Simulation summary

According to DFT (r2SCAN), the Nb2FeB2 (201) surface [P4/mbm] has a work function of 4.37 eV.

At the hybrid DFT (HSE06) level, zinc-blende BePo [F-43m] shows a calculated band gap of 2.24 eV.

At the r²SCAN+rVV10 level, EuOI [P4/nmm] shows a density of 6.67 g/cm³, an energy above competing phases of -83 meV/atom, a cohesive energy of 4.77 eV/atom and a states at Fermi level of 0.68 per eV per atom.

At the DFT (r2SCAN) level, Sr2Mg2Al15 [R-3m] shows a density of 2.83 g/cm³, an energy above competing phases of 27 meV/atom, a cohesive energy of 3.32 eV/atom and a states at Fermi level of 0.34 per eV per atom.